Simulation summary

r²SCAN run on orthorhombic Ta2C (space group Pnma) finished: elastic stiffness C44 = 119 GPa, elastic stiffness C55 = 180 GPa, elastic stiffness C66 = 149 GPa
r2SCAN+rVV10 run on orthorhombic YTeO3(NO3) (space group Cmce) finished: average QTAIM charge of Y = 2.32 e, average QTAIM charge of N = 0.88 e, average QTAIM charge of Te = 2.45 e, average QTAIM charge of O = -0.94 e